* hexagonal LaRh$_{3}$Sn$_{2}$ (No. 191), Mössbauer signal from 119Sn nuclei: DFT (r2SCAN) Sn isomer shift relative to CaSnO$_{3}$ or SnO$_{2}$ 1.60 mm/s, QS(Sn) 1.23 mm/s, Sn-site V$_{zz}$ -14.9 ×10²¹ V/m², quadrupole asymmetry parameter for tin 0.00
* trigonal LiTlSnBr$_{6}$ (No. 163), Mössbauer signal from 119Sn nuclei: r2SCAN+rVV10 Sn isomer shift relative to CaSnO$_{3}$ or SnO$_{2}$ 1.09 mm/s, QS(Sn) 0.02 mm/s, Sn-site V$_{zz}$ -0.28 ×10²¹ V/m², quadrupole asymmetry parameter for tin 0.00
* Ba2MnSnSe5 (Cmc21), 119Sn Mössbauer spectrum: r2SCAN+rVV10 Sn isomer shift relative to CaSnO$_{3}$ or SnO$_{2}$ 1.71 mm/s, QS(Sn) 0.59 mm/s, Sn-site V$_{zz}$ -6.31 ×10²¹ V/m², quadrupole asymmetry parameter for tin 0.92
* orthorhombic La$_{2}$SnSb (No. 63), Mössbauer signal from 119Sn nuclei: r2SCAN+rVV10 Sn isomer shift relative to CaSnO$_{3}$ or SnO$_{2}$ 2.00 mm/s, QS(Sn) 1.57 mm/s, Sn-site V$_{zz}$ -19.0 ×10²¹ V/m², quadrupole asymmetry parameter for tin 0.04
* tetragonal Hf$_{2}$Rh$_{2}$Sn (No. 127), Mössbauer signal from 119Sn nuclei: DFT (r2SCAN) Sn isomer shift relative to CaSnO$_{3}$ or SnO$_{2}$ 1.63 mm/s, QS(Sn) -0.73 mm/s, Sn-site V$_{zz}$ 8.75 ×10²¹ V/m², quadrupole asymmetry parameter for tin 0.00
* YCuSn (P63mc), 119Sn Mössbauer spectrum: DFT (r2SCAN) Sn isomer shift relative to CaSnO$_{3}$ or SnO$_{2}$ 1.66 mm/s, QS(Sn) -0.63 mm/s, Sn-site V$_{zz}$ 7.59 ×10²¹ V/m², quadrupole asymmetry parameter for tin 0.00
* triclinic CsSn$_{2}$VF$_{8}$ (No. 2), Mössbauer signal from 119Sn nuclei: DFT (r2SCAN) Sn isomer shift relative to CaSnO$_{3}$ or SnO$_{2}$ 3.47 mm/s, QS(Sn) 2.05 mm/s, Sn-site V$_{zz}$ -24.1 ×10²¹ V/m², quadrupole asymmetry parameter for tin 0.38
* monoclinic Cu$_{2}$In$_{2}$Sn (No. 15), Mössbauer signal from 119Sn nuclei: DFT (r2SCAN) Sn isomer shift relative to CaSnO$_{3}$ or SnO$_{2}$ 2.50 mm/s, QS(Sn) -1.05 mm/s, Sn-site V$_{zz}$ 12.6 ×10²¹ V/m², quadrupole asymmetry parameter for tin 0.11
* hexagonal CeCuSn (No. 186), Mössbauer signal from 119Sn nuclei: DFT (r2SCAN) Sn isomer shift relative to CaSnO$_{3}$ or SnO$_{2}$ 1.79 mm/s, QS(Sn) -0.41 mm/s, Sn-site V$_{zz}$ 4.91 ×10²¹ V/m², quadrupole asymmetry parameter for tin 0.02
* orthorhombic Sr$_{6}$Ag$_{5}$Sn (No. 65), Mössbauer signal from 119Sn nuclei: DFT (r2SCAN) Sn isomer shift relative to CaSnO$_{3}$ or SnO$_{2}$ 1.99 mm/s, QS(Sn) 0.56 mm/s, Sn-site V$_{zz}$ -6.38 ×10²¹ V/m², quadrupole asymmetry parameter for tin 0.59
* monoclinic Pt$_{3}$Ga$_{2}$Sn (No. 11), Mössbauer signal from 119Sn nuclei: DFT (r2SCAN) Sn isomer shift relative to CaSnO$_{3}$ or SnO$_{2}$ 1.73 mm/s, QS(Sn) -0.43 mm/s, Sn-site V$_{zz}$ 5.18 ×10²¹ V/m², quadrupole asymmetry parameter for tin 0.23
* tetragonal Ga$_{5}$Sn$_{4}$ (No. 139), Mössbauer signal from 119Sn nuclei: DFT (r2SCAN) Sn isomer shift relative to CaSnO$_{3}$ or SnO$_{2}$ 2.79 mm/s, QS(Sn) 0.25 mm/s, Sn-site V$_{zz}$ -2.88 ×10²¹ V/m², quadrupole asymmetry parameter for tin 0.47
* orthorhombic AgGaSn (No. 44), Mössbauer signal from 119Sn nuclei: DFT (r2SCAN) Sn isomer shift relative to CaSnO$_{3}$ or SnO$_{2}$ 2.44 mm/s, QS(Sn) -0.44 mm/s, Sn-site V$_{zz}$ 4.95 ×10²¹ V/m², quadrupole asymmetry parameter for tin 0.67
* orthorhombic PdSnTe (No. 61), Mössbauer signal from 119Sn nuclei: DFT (r2SCAN) Sn isomer shift relative to CaSnO$_{3}$ or SnO$_{2}$ 2.24 mm/s, QS(Sn) 1.27 mm/s, Sn-site V$_{zz}$ 13.3 ×10²¹ V/m², quadrupole asymmetry parameter for tin 0.99
* Zr5Sn3Si (P63/mcm), 119Sn Mössbauer spectrum: DFT (r2SCAN) Sn isomer shift relative to CaSnO$_{3}$ or SnO$_{2}$ 1.71 mm/s, QS(Sn) 1.02 mm/s, Sn-site V$_{zz}$ -11.6 ×10²¹ V/m², quadrupole asymmetry parameter for tin 0.65
* hexagonal Ta$_{6}$FeSn$_{2}$ (No. 189), Mössbauer signal from 119Sn nuclei: DFT (r2SCAN) Sn isomer shift relative to CaSnO$_{3}$ or SnO$_{2}$ 1.51 mm/s, QS(Sn) -0.73 mm/s, Sn-site V$_{zz}$ 8.84 ×10²¹ V/m², quadrupole asymmetry parameter for tin 0.00
* tetragonal Ac$_{2}$SnO$_{2}$ (No. 139), Mössbauer signal from 119Sn nuclei: r2SCAN+rVV10 Sn isomer shift relative to CaSnO$_{3}$ or SnO$_{2}$ 2.31 mm/s, QS(Sn) 3.77 mm/s, Sn-site V$_{zz}$ -45.4 ×10²¹ V/m², quadrupole asymmetry parameter for tin 0.00
* SrRh2GaSn (P4/nmm), 119Sn Mössbauer spectrum: DFT (r2SCAN) Sn isomer shift relative to CaSnO$_{3}$ or SnO$_{2}$ 1.71 mm/s, QS(Sn) 0.44 mm/s, Sn-site V$_{zz}$ -5.33 ×10²¹ V/m², quadrupole asymmetry parameter for tin 0.00
* La2Ni2Sn (C2/c), 119Sn Mössbauer spectrum: DFT (r2SCAN) Sn isomer shift relative to CaSnO$_{3}$ or SnO$_{2}$ 1.69 mm/s, QS(Sn) -0.45 mm/s, Sn-site V$_{zz}$ 5.34 ×10²¹ V/m², quadrupole asymmetry parameter for tin 0.34
* monoclinic HgSnCl$_{4}$ (No. 15), Mössbauer signal from 119Sn nuclei: r2SCAN+rVV10 Sn isomer shift relative to CaSnO$_{3}$ or SnO$_{2}$ 4.00 mm/s, QS(Sn) 0.72 mm/s, Sn-site V$_{zz}$ -8.57 ×10²¹ V/m², quadrupole asymmetry parameter for tin 0.33
* tetragonal AgSnSeF (No. 129), Mössbauer signal from 119Sn nuclei: DFT (r2SCAN) Sn isomer shift relative to CaSnO$_{3}$ or SnO$_{2}$ 4.24 mm/s, QS(Sn) -0.46 mm/s, Sn-site V$_{zz}$ 5.51 ×10²¹ V/m², quadrupole asymmetry parameter for tin 0.00
* tetragonal tin antimonide (No. 107), Mössbauer signal from 119Sn nuclei: r2SCAN+rVV10 Sn isomer shift relative to CaSnO$_{3}$ or SnO$_{2}$ 2.46 mm/s, QS(Sn) 0.32 mm/s, Sn-site V$_{zz}$ -3.87 ×10²¹ V/m², quadrupole asymmetry parameter for tin 0.00
* triclinic tin(II) thiocyanate (No. 2), Mössbauer signal from 119Sn nuclei: r2SCAN+rVV10 Sn isomer shift relative to CaSnO$_{3}$ or SnO$_{2}$ 3.53 mm/s, QS(Sn) 1.43 mm/s, Sn-site V$_{zz}$ -17.2 ×10²¹ V/m², quadrupole asymmetry parameter for tin 0.09
* Cs2SnIBr5 (I4mm), 119Sn Mössbauer spectrum: r2SCAN+rVV10 Sn isomer shift relative to CaSnO$_{3}$ or SnO$_{2}$ 1.11 mm/s, QS(Sn) 0.12 mm/s, Sn-site V$_{zz}$ -1.40 ×10²¹ V/m², quadrupole asymmetry parameter for tin 0.00
* monoclinic CdSnGeO$_{5}$ (No. 15), Mössbauer signal from 119Sn nuclei: DFT (r2SCAN) Sn isomer shift relative to CaSnO$_{3}$ or SnO$_{2}$ 0.03 mm/s, QS(Sn) 0.96 mm/s, Sn-site V$_{zz}$ -11.5 ×10²¹ V/m², quadrupole asymmetry parameter for tin 0.25
* tetragonal Rh$_{3}$SnB (No. 140), Mössbauer signal from 119Sn nuclei: DFT (r2SCAN) Sn isomer shift relative to CaSnO$_{3}$ or SnO$_{2}$ 1.49 mm/s, QS(Sn) 0.88 mm/s, Sn-site V$_{zz}$ -10.6 ×10²¹ V/m², quadrupole asymmetry parameter for tin 0.00
* CoRh4Zn2Sn (P4/mmm), 119Sn Mössbauer spectrum: DFT (r2SCAN) Sn isomer shift relative to CaSnO$_{3}$ or SnO$_{2}$ 1.27 mm/s, QS(Sn) -0.05 mm/s, Sn-site V$_{zz}$ 0.64 ×10²¹ V/m², quadrupole asymmetry parameter for tin 0.00
* cubic LiHoPtSn (No. 216), Mössbauer signal from 119Sn nuclei: DFT (r2SCAN) Sn isomer shift relative to CaSnO$_{3}$ or SnO$_{2}$ 1.48 mm/s, QS(Sn) 0.00 mm/s
* monoclinic Sn$_{2}$WF$_{8}$ (No. 12), Mössbauer signal from 119Sn nuclei: r2SCAN+rVV10 Sn isomer shift relative to CaSnO$_{3}$ or SnO$_{2}$ 3.78 mm/s, QS(Sn) 1.91 mm/s, Sn-site V$_{zz}$ -23.0 ×10²¹ V/m², quadrupole asymmetry parameter for tin 0.11
* rhombohedral Tl$_{2}$MnSnCl$_{6}$ (No. 148), Mössbauer signal from 119Sn nuclei: r2SCAN+rVV10 Sn isomer shift relative to CaSnO$_{3}$ or SnO$_{2}$ 4.34 mm/s, QS(Sn) -0.22 mm/s, Sn-site V$_{zz}$ 2.61 ×10²¹ V/m², quadrupole asymmetry parameter for tin 0.08
* tetragonal TiNb$_{2}$Sn (No. 131), Mössbauer signal from 119Sn nuclei: DFT (r2SCAN) Sn isomer shift relative to CaSnO$_{3}$ or SnO$_{2}$ 1.42 mm/s, QS(Sn) 0.12 mm/s, Sn-site V$_{zz}$ -1.32 ×10²¹ V/m², quadrupole asymmetry parameter for tin 0.65
* ScRh2Sn (I4/mmm), 119Sn Mössbauer spectrum: DFT (r2SCAN) Sn isomer shift relative to CaSnO$_{3}$ or SnO$_{2}$ 1.38 mm/s, QS(Sn) 0.09 mm/s, Sn-site V$_{zz}$ -1.14 ×10²¹ V/m², quadrupole asymmetry parameter for tin 0.00